DFT results

the reaction Ni(tmeda)* → Ni(CH3N(CH3)CH2CHN(CH3)CH3)* + H* on Ni(111) (tmeda: tetramethylethylenediamine) was studied in RPBE//rev-vdW-DF2 (remark: the barrier may be too low, as DFT didn't follow the whole path), where its intrinsic activation energy of the surface step, from the adsorbed reactant equals 1.35 eV.
Within rev-vdW-DF2, the decomposition of adsorbed Ir(acac)(CO)$_2$ to adsorbed Ir(CO)$_2$ and adsorbed acetylacetonate on the (211) surface of iridium (acac: acetylacetonate) (remark: this method missed its lab check; the barrier may be too low, as DFT didn't follow the whole path) is found to have an intrinsic activation energy of the surface step, from the adsorbed reactant of 0.06 eV and a saddle-point energy with respect to the gaseous reactant of -4.30 eV.
(CH$_3$)$_3$CN* → CH$_3$C(CH$_2$)(CH$_3$)N* + H* on Mo(321) was studied in RPBE//rev-vdW-DF2, where its intrinsic activation energy of the surface step, from the adsorbed reactant equals 1.24 eV.
the reaction cyclo[CH(SiI2)CHCHCHCH]* → (Cp)* + SiI2* on Si-terminated IrSi(011) (axes b < a < c) was studied in RPBE//rev-vdW-DF2, where its intrinsic activation energy of the surface step, from the adsorbed reactant equals 0.56 eV.